Ti3Ru3Si2Ge (P-6)
functional: r2SCAN
V/N: 14.4 Å³/atom

monoclinic Na₄HClBr₂ (P2/m)
functional: PBEsol
remark: without LO-TO splitting
highest optical phonon frequency at Γ: 519 cm^-1

orthorhombic Al₂CoSr (Cmcm)
functional: r2SCAN
mean density of states in a window of roughly ±0.2 eV centred on EF: 0.599 states/eV per atom

tetragonal Ni₇Fe₂Mn₅ (P4/mmm), (001)-plane biaxial strain: +2.4%
functional: r2SCAN
magnetic moment per atom: 2.26 Bohr magnetons per atom

In3NAsSb (Cm), Cm order with 67% unlike pairs
functional: BEEF-vdW
remark: doubtful: it includes the strain energy of another functional's geometry
relative energy vs. the Cm ordering with 33% heteroatomic pairs: -59.83 meV atom⁻¹

orthorhombic ordered Zr₀.₅Ti₀.₅TaNb₂Ge₂ (Pmm2)
functional: r2SCAN
V/N: 17.4 Å³/atom

tetragonal Au₇Co (I4/mmm)
functional: EAM (force field)
remark: doubtful
V/N: 16.2 Å³/atom

monoclinic CdCu₂SiS₂Se₂ (C2)
functional: PET-OMat-S (machine-learned potential)
V/N: 21.2 Å³/atom

monoclinic Ni₅Pt₃Ge₃Si₅ (Cm), pressurized to 3 GPa
functional: PET-OMat-S (machine-learned potential)
V/N: 13.7 Å³/atom

Mg4Ag2Au4InPb (P2/m)
functional: AM05
remark: doubtful: it includes the strain energy of another functional's geometry
ΔHf: -0.33 eV/atom

Ti2Sn2S5Se3 (P3m1)
functional: rev-vdW-DF2
ΔHf: -0.87 eV/atom

hexagonal ordered Co₃Al₀.₅Ga₀.₅Si₂ (P6/mmm)
functional: PBEsol
V/N: 12.6 Å³/atom